DFT results

orthorhombic PtF4 (110) on a monoclinic SrNb2O6 (101) substrate / r²SCAN+rVV10 / interfacial work of separation 1.55 J/m² / shortest distance across the interface 1.99 Å / interface dipole 0.91 eV
Sb (0001) in contact with V-terminated V3Si (111) / r²SCAN+rVV10 / interfacial work of separation 2.50 J/m² / min(W_sep, 2γ_metal) 0.60 J/m² / angle of contact 0 degrees / vertical distance across the interface 1.41 Å